Computed values

1. monoclinic HfO2, Ta at the Hf position paired with Lu at the Hf position (Ta(Hf)–Lu(Hf)), charge +1, spin 1/2, about C1 symmetry, nucleus: O with 3 Hf at 2.06 to 2.16 Å, 2.65 Å from the atom with the most spin: hybrid DFT (HSE06) isotropic hyperfine interaction with the oxygen-17 nucleus -11.8 MHz, A_dip(¹⁷O) (A∥ = A_iso + 2A_dip) -12.0 MHz, N↑ − N↓ in the atom's Voronoi cell 0.070 electrons, s-projected spin magnetization within the atom's PAW sphere 0.002 electrons, PAW-sphere p spin population of the atom 0.063 electrons